Simulation summary

According to DFT-r2SCAN, orthorhombic Tm<sub>2</sub>YbS<sub>4</sub> (space group Pnma) has a bulk modulus divided by modulus of rigidity of 1.85, a longitudinal sound velocity of 4.33 km/s, a v<sub>t</sub> of 2.43 km/s, an average sound velocity of 2.70 km/s, a θ<sub>Debye</sub> of 285 K and a minimum lattice thermal conductivity κ<sub>min</sub> of 0.64 W/(m·K).